Relaxed structures from a DFT study of an ordered monolayer of the phosphonic acid C6H7O3P (R-PO(OH)2 → RPO3H* + ½ H2, R = phenyl) on bare tetragonal W2N(001), of the β-Mo2N type; 3.64 molecules per nm², 2 per cell

They can include metastable forms, forms that only their symmetry keeps from distorting, and reference structures, such as a clean host or a free molecule. Many lattices were held, and may come from another functional. Learned potentials proposed many of the starting structures, and made any amorphous part.

A slab (12 C, 12 H, 12 N, 6 O, 2 P and 24 W atoms), relaxed in rev-vdW-DF2 with the first 18 atoms held:
68
Lattice="-3.0256 9.0769 0 -6.0513 0 0 0 0 36" pbc="T T F"
W -3.026 0 1
W -6.051 3.026 1
W -3.026 6.051 1
N -1.513 1.513 1.143
N -4.538 4.538 1.143
N -7.564 7.564 1.143
W 0 0 1.286
W -3.026 3.026 1.286
W -6.051 6.051 1.286
W -4.538 1.513 2.96
W -1.513 4.538 2.96
W -4.538 7.564 2.96
N -3.026 0 3.103
N -6.051 3.026 3.103
N -3.026 6.051 3.103
W -1.513 1.513 3.246
W -4.538 4.538 3.246
W -7.564 7.564 3.246
W -6.023 0.001 5.118
N -4.523 1.5 5.06
W -3.042 3.017 5.127
N -1.528 4.551 5.068
N -4.531 7.568 5.07
W -6.057 6.067 5.175
W -6.036 3.043 5.344
W -2.995 6.072 5.384
W -6.092 9.038 5.372
W -1.566 1.488 6.96
W -4.479 4.569 6.973
W -4.621 1.611 7.145
W -7.424 4.452 7.142
W -7.605 7.551 7.063
N -0.013 0.014 7.243
W -4.573 7.548 7.157
N -3.026 3.054 7.291
N -6.034 6.035 7.361
O -5.085 2.123 9.226
O -7.079 3.909 9.247
O -7.787 7.403 9.198
O -1.511 1.448 9.266
O -4.32 7.722 9.359
H -1.32 0.478 9.479
P -6.453 2.584 9.72
H -2.52 4.888 9.714
O -3.343 5.444 9.818
P -3.044 7.024 9.883
H -6.871 8.09 11.388
C -6.426 2.662 11.505
H -2.355 3.551 11.642
C -2.837 7.361 11.633
H -4.446 1.817 11.67
C -7.663 7.853 12.106
C -5.292 2.244 12.214
C -1.47 3.218 12.19
H -4.809 6.634 12.169
C -3.862 7.039 12.538
C -7.467 8.024 13.478
C -5.252 2.388 13.602
C -1.419 3.363 13.575
H -6.512 8.411 13.843
C -3.658 7.215 13.906
H -2.264 3.815 14.101
H -4.368 2.061 14.153
C -6.335 2.95 14.281
C -8.487 7.706 14.377
H -4.453 6.955 14.61
H -6.296 3.068 15.367
H -8.332 7.841 15.45

A slab (12 C, 12 H, 12 N, 6 O, 2 P and 24 W atoms), relaxed in rev-vdW-DF2 with the first 18 atoms held:
68
Lattice="-3.0256 9.0769 0 -6.0513 0 0 0 0 36" pbc="T T F"
W -3.026 0 1
W -6.051 3.026 1
W -3.026 6.051 1
N -1.513 1.513 1.143
N -4.538 4.538 1.143
N -7.564 7.564 1.143
W 0 0 1.286
W -3.026 3.026 1.286
W -6.051 6.051 1.286
W -4.538 1.513 2.96
W -1.513 4.538 2.96
W -4.538 7.564 2.96
N -3.026 0 3.103
N -6.051 3.026 3.103
N -3.026 6.051 3.103
W -1.513 1.513 3.246
W -4.538 4.538 3.246
W -7.564 7.564 3.246
N -4.525 1.501 5.07
W -3.009 3.035 5.125
N -1.528 4.553 5.058
W -6.077 6.051 5.115
N -4.545 7.56 5.071
W -3.021 9.061 5.175
W -6.061 3.013 5.345
W -2.988 6.089 5.374
W -6.078 9.061 5.382
W -1.569 1.484 6.972
W -4.487 4.564 6.961
W -4.666 1.593 7.146
W -7.487 4.437 7.142
W -7.531 7.572 7.061
N -6.042 6.036 7.239
W -4.518 7.592 7.162
N -3.026 3 7.29
N -0.017 0.019 7.362
O -5.03 2.145 9.235
O -7.023 3.915 9.222
O -7.382 7.658 9.202
O -4.546 4.616 9.283
O -4.786 7.395 9.338
H -4.748 5.593 9.469
P -5.647 3.474 9.713
H -3.65 1.044 9.869
P -6.086 7.99 9.934
O -2.846 0.493 10.079
H -8.166 6.489 11.271
H -1.573 2.422 11.492
C -5.664 3.349 11.496
C -6.221 7.361 11.608
H -3.681 4.176 11.783
C -7.369 6.658 12.001
C -6.764 2.717 12.099
H -4.286 8.132 12.216
C -4.542 3.7 12.261
C -5.182 7.585 12.526
C -7.475 6.187 13.311
C -6.734 2.434 13.464
C -4.528 3.422 13.629
H -2.32 5.641 13.618
C -5.297 7.109 13.831
H -1.533 1.927 13.928
C -5.617 2.785 14.228
H -3.656 3.694 14.229
C -6.444 6.411 14.224
H -4.487 7.281 14.544
H -6.528 6.036 15.247
H -5.594 2.558 15.297

A slab (12 C, 12 H, 12 N, 6 O, 2 P and 24 W atoms), relaxed in rev-vdW-DF2 with the first 18 atoms held:
68
Lattice="-3.0256 9.0769 0 -6.0513 0 0 0 0 36" pbc="T T F"
W -3.026 0 1
W -6.051 3.026 1
W -3.026 6.051 1
N -1.513 1.513 1.143
N -4.538 4.538 1.143
N -7.564 7.564 1.143
W 0 0 1.286
W -3.026 3.026 1.286
W -6.051 6.051 1.286
W -4.538 1.513 2.96
W -1.513 4.538 2.96
W -4.538 7.564 2.96
N -3.026 0 3.103
N -6.051 3.026 3.103
N -3.026 6.051 3.103
W -1.513 1.513 3.246
W -4.538 4.538 3.246
W -7.564 7.564 3.246
N -4.546 1.506 5.093
N -7.566 4.548 5.056
W -6.053 6.066 5.102
N -4.55 7.558 5.057
W -3.004 3.035 5.156
W -3.033 9.049 5.163
W -3.023 0 5.377
W -6.059 3.056 5.358
W -3.023 6.066 5.389
W -1.522 1.515 7.041
W -4.581 4.529 6.989
W -4.563 1.587 7.098
W -7.533 7.533 7.053
W -1.581 4.527 7.16
W -4.504 7.644 7.158
N -5.987 0.031 7.323
N -6.013 6.042 7.252
N -3.055 3.035 7.358
O -1.662 1.392 9.139
O -1.691 4.738 9.223
O -7.587 7.306 9.243
O -4.581 7.904 9.296
H -8.244 8.509 9.905
P -1.225 0.197 9.981
P -7.292 5.974 10.002
H -5.227 6.707 9.964
O -5.74 0.218 10.315
O -5.759 5.916 10.342
H -3.636 1.588 10.789
H -3.666 4.646 10.884
C -2.038 0.354 11.566
C -2.056 5.902 11.594
C -3.215 1.108 11.674
C -3.235 5.159 11.744
H -6.603 7.106 12.592
H -3.575 8.263 12.624
C -7.533 6.543 12.704
C -4.504 8.832 12.706
C -3.841 1.242 12.913
H -4.772 1.81 12.988
C -3.847 5.074 12.995
H -4.778 4.513 13.102
C -5.124 8.989 13.945
C -3.281 0.652 14.048
C -8.139 6.436 13.956
C -3.271 5.704 14.1
H -7.686 6.93 14.819
H -4.683 8.528 14.832
H -3.767 0.772 15.02
H -3.746 5.623 15.082
